DFT results

At the MACE-MPA-0 (machine-learned potential) level, Ti3Zr3CN2 [P31m] (1 + 1 superlattice) shows a volume of 15 Å³/atom.
At the r2SCAN level, L10 FeNi [P4/mmm] shows a formation energy of -0.1 eV/atom.